{"formula": "4H-SiC", "sg": "P6₃mc", "case": "point defect Al_Si, site 2b at 1/3 2/3 0.25", "observed": "SiC (4H, P63mc): defect level above the valence band = 0.24 eV (for Al, acceptor, activation energy, approximate), defect level above the valence band = 0.23 eV (for Al, acceptor)", "xc": "r²SCAN with HSE06 band edges", "remark": "further charges may be stable", "acceptor ionization energy (−/0) [eV]": 0.24, "charge-state transition level (−/0) under the CBM [eV]": 2.90}
{"formula": "Ra₂B₅O₉I", "sg": "Pnn2", "case": "point defect Be_B, site 4c at 0.18 0.3 0.5", "xc": "r²SCAN with HSE06 band edges", "remark": "further charges may be stable", "number of unpaired electrons in the 0 charge state": 1, "number of unpaired electrons in the -1 charge state": 0.00}
{"formula": "zinc-blende ZnSe", "case": "vacancy-assisted diffusion of substitutional chlorine on selenium sites, q=+3", "xc": "DFT-HSE06", "remark": "The guest and the vacancy have formal charges of one sign, so they may repel, and be kept together only by the definition; this method missed its lab check", "3D migration barrier [eV]": 1.43}
{"formula": "Ba₂PtIn intermetallic", "sg": "Cm", "xc": "r²SCAN+rVV10", "energy of exfoliation [meV/Å²]": 26.8, "exfoliation energy E_exf [meV/atom]": 130, "monolayer DOS at EF [per eV per atom]": 0.79, "work function of the layer [eV]": 2.41, "monolayer total magnetic moment [μB per formula unit]": 0.58}
{"formula": "Ba₂Y(CO₃)₂F₃", "sg": "Pbcn", "case": "point defect V_O, site 8d at 0.2 0.12 0.86", "xc": "DFT-HSE06", "remark": "further charges may be stable", "charge-state transition level (+/2+) referenced to the VBM [eV]": 2.56, "charge-state transition level (+/2+) under the CBM [eV]": 4.81, "charge-state transition level (0/+) referenced to the VBM [eV]": 2.99, "donor ionization energy (0/+) [eV]": 4.38, "acceptor ionization energy (−/0) [eV]": 6.44, "charge-state transition level (−/0) under the CBM [eV]": 0.92}
{"formula": "Nb3Cr3N", "sg": "Fd-3m", "case": "(110) surface, ending in half a plane of Cr over 2 Nb and, on the other side, ending in half a plane of Cr over Nb2Cr3N", "xc": "DFT-r2SCAN", "mean E_surf [J/m2]": 2.57, "mean surface stress (fxx + fyy)/2 (tension positive) [N/m]": 0.6}
{"formula": "Cu₂MgGeSe₄(101) slab", "sg": "I-42m", "case": "top layer a half-occupied layer of Mg, then Se, from the bulk band edges", "xc": "DFT-r2SCAN", "EA [eV]": 4.95}
{"formula": "FeₓMn₁₋ₓPd (x = 0.5)", "sg": "P4/mmm", "case": "configurationally random alloy", "xc": "DFT-r2SCAN", "atomic volume [A^3/atom]": 14.4}
{"formula": "Mg5Ni3O8", "sg": "R-3m", "xc": "r²SCAN+U", "ΔHf [eV per atom]": -2.37}
{"formula": "Si3N4", "sg": "P63/m", "case": "Mn migration by the interstitial mechanism, β-phase, charge 0, unpaired electrons: 3", "xc": "DFT-r2SCAN", "E_mig along [0 0 1] [eV]": 0.33}
{"formula": "Cs2Cr(SO4)2·6H2O", "sg": "P21/c", "case": "(10-2) surface, ending in 2 H over O, from the bulk band edges", "xc": "DFT-HSE06", "ionization energy [eV]": 4.28}
{"formula": "Au(SeO3)Cl", "sg": "P-1", "case": "S on Cl's site, site 2i at 0.27 0.2 0.43", "xc": "r²SCAN+rVV10 with HSE06 band edges", "emission FWHM at 300 K for hole capture in charge state -1 [eV]": 0.37}
{"formula": "VRhZn intermetallic", "sg": "P4/nmm", "case": "(100) face, top layer a half-occupied layer of VRhZn, then VRhZn", "xc": "DFT-r2SCAN", "γ_surf [J/m2]": 2.38}
{"formula": "NaErS₂ (sodium erbium sulfide)", "sg": "R-3m", "case": "point defect P_S, in the growth that favours it most", "xc": "r²SCAN with HSE06 band edges", "defect formation energy at the valence band maximum (q = +3) [eV]": 0.70, "defect formation energy at the valence band maximum (q = +2) [eV]": 0.47, "defect formation energy at the valence band maximum (q = +1) [eV]": 0.94, "defect formation energy at the valence band maximum (q = 0) [eV]": 1.58, "defect formation energy at the valence band maximum (q = -1) [eV]": 2.82}
{"formula": "BaGa₂H₂ (barium gallium hydride)", "sg": "P-3m1", "case": "(01-11) face, top layer H, then Ga", "xc": "DFT-r2SCAN", "γ_surf [J/m2]": 0.80}
{"formula": "AuSn intermetallic", "sg": "Pnma", "case": "(100) face, top layer Au, then Sn", "xc": "DFT-r2SCAN", "vacuum work function [eV]": 4.39}
{"formula": "HfTi₂Pt₄Sb₄ (hafnium titanium platinum antimonide)", "sg": "I-42m", "case": "(110) face, top layer Pt, then Ti₂Sb₂, from the bulk band edges", "xc": "DFT-HSE06", "ionization energy [eV]": 4.84}
{"formula": "tellurite (TeO₂)", "case": "(100) face, top layer Te, then O", "xc": "r²SCAN+rVV10", "Te surface-atom displacement along the outward normal, referenced to the slab center [Å]": -0.31}
{"formula": "antiperovskite Ca₃SnO", "sg": "Pm-3m", "case": "point defect N_Sn", "xc": "r²SCAN with HSE06 band edges", "charge-state transition level (0/+) referenced to the VBM [eV]": 0.27, "donor ionization energy (0/+) [eV]": 0.10}
{"formula": "Zr2WO4(PO4)2", "sg": "Pbcn", "case": "Cl on O's site, site 8d at 0.15 0.04 0.93", "xc": "r²SCAN with HSE06 band edges", "number of unpaired electrons in the +1 charge state": 0.00, "number of unpaired electrons in the 0 charge state": 1, "number of unpaired electrons in the -1 charge state": 0.00}
{"formula": "A-site-ordered perovskite YCu₃Mn₄O₁₂(211) slab", "case": "top layer O, then CuMn (out of YCuMn₂) and O", "xc": "DFT-r2SCAN", "vacuum work function [eV]": 5.70}
{"formula": "RhAt₃", "sg": "C2/m", "xc": "r²SCAN+rVV10", "convex hull distance ΔE_hull [meV/atom]": 0.0, "crystal density [g/cm^3]": 8.65, "formation energy E_f calculated with spin–orbit coupling (SOC) [eV per atom]": -0.122, "electronic density of states N(EF) with SO coupling [per eV per atom]": 0.12}
{"formula": "Cu₃V₀.₅P₁.₅O₈", "sg": "P-1", "case": "configurationally random alloy", "xc": "DFT-r2SCAN", "energy of mixing [meV/atom]": 4.4, "ΔH_mix/[x(1 − x)] [eV per shared site]": 0.153, "net spin magnetic moment per atom [μB per atom]": 0.00, "crystal density [g/cm^3]": 4.46, "relative volume deviation from Vegard's law [%]": -0.1}
{"formula": "cubic In₂O₃", "case": "C_O-Hᵢ pair", "xc": "PBE0", "charge-state transition level (−/+) referenced to the VBM [eV]": 2.85}